First-principles data

PBE gives CaGdPd [P-62m] a density of 6.21 g/cm^3, an energy relative to the most stable decomposition products of 73 meV per atom, a cohesion energy of 3.61 eV atom⁻¹ and a N(EF) of 1.16 per eV per atom. r2SCAN predicts that TbNi4Sn [F-43m] has an E_form of -0.34 eV atom⁻¹. VASP (PBEsol with hybrid band edges) predicts that germanium-doped GaAs with a dopant concentration of 10^16.4 cm⁻³, annealed at 350 °C after growth at 550 °C, an anion share of 0.8 and a hydrogen partial pressure of 10^−3.5 bar has a log10(compensating charge concentration [cm^-3]) of 16.1 and a dopant chemical potential relative to saturation of -0.462 eV. r2SCAN gives FrGaF4 [P4/nmm] a V/N of 16.6 Å3/atom.